Q: What does DFT-r2SCAN give for monoclinic Pd₅NiTi₆ in C2/m?
A: The Bader partial charge averaged over Ti sites is 1.24 e, the Bader partial charge averaged over Ni sites is -1.03 e and the Bader partial charge averaged over Pd sites is -1.29 e.